Simulation summary

According to r2SCAN+rVV10, single-layer Al2Te3 with an α-In2Se3-type structure (clamped-lattice coherent switching out of the fourfold-below, sixfold-above state, path coordinate s taken over all atoms) (remark: not checked against measurements) has an energy relative to the start at s = 0.28 Å of 5.9 meV per 5-atom cell, an energy relative to the start at s = 0.56 Å of 20.9 meV per 5-atom cell, an energy relative to the start at s = 0.84 Å of 41.9 meV per 5-atom cell, an energy relative to the start at s = 1.14 Å of 64.8 meV per 5-atom cell, an energy relative to the start at s = 1.44 Å of 88.7 meV per 5-atom cell and an energy relative to the start at s = 1.75 Å of 109.5 meV per 5-atom cell.